ωB97X-D3(BJ) run on gaseous SiCl2(NMe3)⁺, doublet, cation of: dichloro(trimethylamine)silicon finished: Hirshfeld charge on Si = 0.40 e, partial charge per Cl atom (Hirshfeld) = -0.01 e, Hirshfeld charge on the trimethylamine ligand = 0.61 e, Hirshfeld spin density on Si = 0.67, per-atom Cl Hirshfeld spin population = 0.11, Hirshfeld spin population on the trimethylamine ligand = 0.1
ωB97X-D3(BJ) run on gaseous SiCl2Br, name: bromodichlorosilyl radical finished: Hirshfeld charge on Si = 0.27 e, partial charge per Cl atom (Hirshfeld) = -0.10 e, Hirshfeld charge on Br = -0.07 e, Hirshfeld spin density on Si = 0.65, per-atom Cl Hirshfeld spin population = 0.11, Hirshfeld spin density on Br = 0.14
ωB97X-D3(BJ) run on gaseous SiH⁻, triplet, anion of: silylidyne radical finished: Hirshfeld charge on Si = -0.81 e, Hirshfeld charge on H = -0.19 e, Hirshfeld spin density on Si = 1.92, Hirshfeld spin density on H = 0.08
ωB97X-D3(BJ) run on gaseous SiMe2(NEtMe)⁺, singlet, cation of: (ethylmethylamido)dimethylsilicon finished: Hirshfeld charge on Si = 0.64 e, Hirshfeld charge q(CH3) of each methyl ligand = 0.08 e, NMeEt ligand charge (Hirshfeld) = 0.21 e
ωB97X-D3(BJ) run on gaseous SiH2(AsH3)⁺, doublet, rearranged, cation of: (arsine)dihydridosilicon finished: Hirshfeld charge on Si = 0.43 e, Hirshfeld spin density on Si = 0.07
ωB97X-D3(BJ) run on gaseous SiMe3Et⁺, doublet, cation of: ethyltrimethylsilane finished: Hirshfeld charge on Si = 0.51 e, Hirshfeld charge q(CH3) of each methyl ligand = 0.03 e, net Hirshfeld charge on the Et ligand = 0.39 e, Hirshfeld spin density on Si = 0.18, Hirshfeld ρ_s per Me ligand = 0.04, ethyl ligand spin population from Hirshfeld analysis = 0.70
ωB97X-D3(BJ) run on gaseous SiH3Br⁻, doublet, anion of: bromosilane (remark: the ion is at best metastable) finished: Hirshfeld charge on Si = -0.05 e, minimum Hirshfeld charge on a single H atom = -0.15 e, most positive H net atomic charge by Hirshfeld partitioning = -0.12 e, Hirshfeld charge on Br = -0.56 e, Hirshfeld spin density on Si = 0.64, lowest Hirshfeld spin population (N_α − N_β) on one H atom = 0.02
ωB97X-D3(BJ) run on gaseous SiMe2(NMe2), name: (dimethylamido)dimethylsilicon finished: Hirshfeld charge on Si = 0.26 e, Hirshfeld charge q(CH3) of each methyl ligand = -0.09 e, Hirshfeld group charge q(NMe₂) = -0.08 e, Hirshfeld spin density on Si = 0.68, Hirshfeld ρ_s per Me ligand = 0.09, NMe2 Hirshfeld spin population = 0.15
ωB97X-D3(BJ) run on gaseous Si(iPr)F3⁺, doublet, cation of: trifluoro(isopropyl)silane finished: Hirshfeld charge on Si = 0.74 e, q_Hirshfeld(iPr) = 0.61 e, partial charge per F atom (Hirshfeld) = -0.12 e, Hirshfeld spin density on Si = 0.19, Hirshfeld spin population on the isopropyl ligand = 0.72, per-atom F Hirshfeld spin population = 0.03
ωB97X-D3(BJ) run on gaseous SiMe(OMe)⁺, doublet, cation of: methoxo(methyl)silicon finished: Hirshfeld charge on Si = 0.74 e, methyl ligand charge (Hirshfeld) = 0.17 e, Hirshfeld partial charge on the methoxido ligand = 0.09 e, Hirshfeld spin density on Si = 0.67, Hirshfeld spin population on the methyl ligand = 0.21, Hirshfeld spin population on the methoxo ligand = 0.12
ωB97X-D3(BJ) run on gaseous Si(NsBu2), name: (di-sec-butylamido)silicon finished: Hirshfeld charge on Si = 0.04 e, Hirshfeld charge on the di-sec-butylamido ligand = -0.04 e, Hirshfeld spin density on Si = 0.81, Hirshfeld spin population on the di-sec-butylamido ligand = 0.19
ωB97X-D3(BJ) run on gaseous SiF3(OMe), name: trifluoro(methoxy)silane finished: Hirshfeld charge on Si = 0.65 e, partial charge per F atom (Hirshfeld) = -0.19 e, Hirshfeld partial charge on the methoxido ligand = -0.10 e
ωB97X-D3(BJ) run on gaseous SiCl2(SMe)⁻, singlet, anion of: dichloro(methanethiolato)silicon finished: Hirshfeld charge on Si = -0.07 e, partial charge per Cl atom (Hirshfeld) = -0.31 e, Hirshfeld charge on the methanethiolato ligand = -0.32 e
ωB97X-D3(BJ) run on gaseous Si(nPr)Cl⁺, doublet, cation of: chloro(propyl)silicon finished: Hirshfeld charge on Si = 0.59 e, Hirshfeld charge on the propyl ligand = 0.35 e, Hirshfeld charge on Cl = 0.07 e, Hirshfeld spin density on Si = 0.63, Hirshfeld spin population on the propyl ligand = 0.26, Hirshfeld spin density on Cl = 0.11
ωB97X-D3(BJ) run on gaseous SiMe(NC4H8)⁺, doublet, cation of: methyl(pyrrolidino)silicon finished: Hirshfeld charge on Si = 0.62 e, methyl ligand charge (Hirshfeld) = 0.12 e, Hirshfeld charge on the pyrrolidino ligand = 0.25 e, Hirshfeld spin density on Si = 0.77, Hirshfeld spin population on the methyl ligand = 0.17, Hirshfeld spin population on the pyrrolidino ligand = 0.07
ωB97X-D3(BJ) run on gaseous SiCl3(OAc)⁺, doublet, cation of: (acetato)trichlorosilane finished: Hirshfeld charge on Si = 0.47 e, minimum Hirshfeld charge on a single Cl atom = 0.02 e, most positive Cl net atomic charge by Hirshfeld partitioning = 0.10 e, Hirshfeld charge on the acetato ligand = 0.40 e, Hirshfeld spin density on Si = 0.01, lowest Hirshfeld spin population (N_α − N_β) on one Cl atom = 0.00
ωB97X-D3(BJ) run on gaseous SiOI2⁺, doublet, cation of: diiodooxosilicon finished: Hirshfeld charge on Si = 0.49 e, Hirshfeld charge on O = -0.10 e, partial charge per I atom (Hirshfeld) = 0.30 e, Hirshfeld spin density on Si = 0.02, Hirshfeld spin density on O = 0.84, per-atom I Hirshfeld spin population = 0.07
ωB97X-D3(BJ) run on gaseous SiF(NH3), name: amminefluorosilicon finished: Hirshfeld charge on Si = -0.06 e, Hirshfeld charge on F = -0.26 e, Hirshfeld partial charge of the ammonia ligand = 0.32 e, Hirshfeld spin density on Si = 0.86, Hirshfeld spin density on F = 0.07, Hirshfeld spin population on coordinated ammonia = 0.07
ωB97X-D3(BJ) run on gaseous SiMe2(NMe2)2⁺, doublet, cation of: bis(dimethylamino)dimethylsilane finished: Hirshfeld charge on Si = 0.48 e, Hirshfeld charge q(CH3) of each methyl ligand = 0.00 e, Hirshfeld charge on each NMe2 ligand = 0.26 e, Hirshfeld spin density on Si = 0.01, Hirshfeld ρ_s per Me ligand = 0, Hirshfeld spin population on each NMe2 ligand = 0.50
ωB97X-D3(BJ) run on gaseous SiMe2Cl2, name: dichlorodimethylsilane finished: Hirshfeld charge on Si = 0.37 e, Hirshfeld charge q(CH3) of each methyl ligand = -0.06 e, partial charge per Cl atom (Hirshfeld) = -0.13 e
ωB97X-D3(BJ) run on gaseous SiOCl⁻, singlet, anion of: chlorooxosilicon finished: Hirshfeld charge on Si = -0.01 e, Hirshfeld charge on O = -0.58 e, Hirshfeld charge on Cl = -0.42 e
ωB97X-D3(BJ) run on gaseous Si(vinyl)Cl2, name: dichloro(vinyl)silicon finished: Hirshfeld charge on Si = 0.29 e, Hirshfeld partial charge on the CH=CH2 group = -0.07 e, partial charge per Cl atom (Hirshfeld) = -0.12 e, Hirshfeld spin density on Si = 0.67, Hirshfeld ρ_spin(vinyl) = 0.13, per-atom Cl Hirshfeld spin population = 0.10
ωB97X-D3(BJ) run on gaseous SiMe2(NiPr2)⁻, singlet, anion of: (diisopropylamido)dimethylsilicon finished: Hirshfeld charge on Si = -0.06 e, Hirshfeld charge q(CH3) of each methyl ligand = -0.26 e, Hirshfeld charge on the diisopropylamido ligand = -0.41 e
ωB97X-D3(BJ) run on gaseous Si(NH2)(OMe)⁺, doublet, cation of: amido(methoxo)silicon finished: Hirshfeld charge on Si = 0.77 e, Hirshfeld charge of the amido ligand = 0.14 e, Hirshfeld partial charge on the methoxido ligand = 0.09 e, Hirshfeld spin density on Si = 0.75, Hirshfeld N_α − N_β for the amido ligand = 0.10, Hirshfeld spin population on the methoxo ligand = 0.15